[PBEsol] rock-salt SrO with 4 Mg for Sr in 16 formula units, one quasi-random cell, stress-free, space group P1 (remark: not checked against measurements): wavenumber of the lowest-lying optic mode at the Brillouin-zone centre (32-atom cell, no LO–TO splitting) = 61 cm⁻¹, maximum zone-center optical frequency ω_max for the 32-atom cell excluding LO-TO splitting = 494 cm⁻¹
[PBEsol] Mg-doped rock-salt CaO (4 Mg replacing Ca in 16 formula units), single stress-free SQS cell, Cm (remark: not checked against measurements): wavenumber of the lowest-lying optic mode at the Brillouin-zone centre (32-atom cell, no LO–TO splitting) = 85 cm⁻¹, maximum zone-center optical frequency ω_max for the 32-atom cell excluding LO-TO splitting = 525 cm⁻¹
[PBEsol] BaTiO3 perovskite with 1 Ba→K and 1 Ti→Nb substitutions per 8 formula units, single stress-free SQS cell, Cm (remark: not checked against measurements): wavenumber of the lowest-lying optic mode at the Brillouin-zone centre (40-atom cell, no LO–TO splitting) = 96 cm⁻¹, maximum zone-center optical frequency ω_max for the 40-atom cell excluding LO-TO splitting = 797 cm⁻¹
[PBEsol] Ca4Hf3O10 in the Ruddlesden-Popper structure, biaxially strained (001) film, ε = +2%, space group P21/c (remark: not checked against measurements; the Ruddlesden-Popper cell can't hold tilts that may lower it): wavenumber of the lowest-lying optic mode at the Brillouin-zone centre (34-atom cell, no LO–TO splitting) = 61 cm⁻¹, maximum zone-center optical frequency ω_max for the 34-atom cell excluding LO-TO splitting = 758 cm⁻¹